Crystal & Space group & Theory & Remark & Result \\
\hline
cubic Co1 Cu4 Sn1 & F$\bar{4}$3m, #216 & r2SCAN & not the ground state & calculated band gap 0.00 eV \\
tetragonal Al6 Nb1 Ta1 & P4/mmm, #123 & PBEsol+DMFT & - & calculated band gap 0.00 eV \\
rhombohedral Cd1 S1 Se1 Zn1 & R3m, #160 & MACE-MPA-0 (machine-learned potential) & - & formation energy -0.67 eV per atom \\
rhombohedral Al1 Bi1 Cd1 Te1 & R3m, #160 & M08-HX & - & calculated band gap 2.55 eV \\